{"formula": "thermal ALD of Cu on Cu(111) from [CuCl]3, then H2", "case": "doses: 10 Pa for 2 s then 100 Pa for 10 s, with 5 s purges", "xc": "a mean-field microkinetic model on optB88-vdW//rev-vdW-DF2 (worse than guessing on published processes)", "remark": "this model missed its lab check; growth may be false or begin too cold, as the functionals may put it too far downhill; no growth of Cu", "net Cu growth per cycle (100 °C) [atoms/nm²]": 0.0085}